Calculations on a Zn atom (bonded to 4 O; 2.46 Å from the defect) at interstitial H (charge -1; as a hydroxyl; nearest metals Ga at 2.4 Å, Zn at 2.5 Å, Zn at 2.9 Å, Zn at 2.9 Å and Ga at 3.1 Å) in InGaZnO₄ (amorphous, quench rate = 3 K/ps) with LAK on r²SCAN geometries (remark: such values missed their lab check; a learned potential made the glass; metals trap two of the electrons, and in HSE06 such forms are almost never as stable as charge +1) yield a ⁶⁷Zn NMR quadrupolar coupling parameter C_Q of -13.5 MHz.